Computed values

gaseous LuF2, name: lutetium difluoride by ωB97M-V//ωB97X-D3(BJ) → Lu(6s) character of the attached electron's orbital at the anion's equilibrium geometry 75 %, Lu(5d) character of the attached electron's orbital at the anion's equilibrium geometry 6 %, fraction of the relaxed anion's excess-electron orbital outside the occupied free-atom shells 16 %, excess-electron orbital RMS radius (optimised anion) 2.4 Å
gaseous LuH2, name: lutetium dihydride by ωB97M-V//ωB97X-D3(BJ) → Lu(6s) character of the attached electron's orbital at the anion's equilibrium geometry 47 %, H(1s) character of the attached electron's orbital at the anion's equilibrium geometry 17 %, Lu(5d) character of the attached electron's orbital at the anion's equilibrium geometry 11 %, fraction of the relaxed anion's excess-electron orbital outside the occupied free-atom shells 25 %, excess-electron orbital RMS radius (optimised anion) 2.5 Å